First-principles data

At the rev-vdW-DF2 level, the band of the symmetric Ir-C stretch of CH bonded to two C and Ir (one mode per cell) at the reacting site after the step O-H* + Ir(MeCp)(chd) → O-Ir(chd)* + MeCpH (chd = 1,3-cyclohexadiene) on (101)-oriented alpha-cristobalite SiO2 with 4.9 Q3 Si-OH surface sites per nm² (1.6 nm² per periodic cell) (remark: such values missed their lab check in r2SCAN+rVV10; the product may have lower forms) shows a harmonic vibrational wavenumber ν̃ of 415 cm^-1.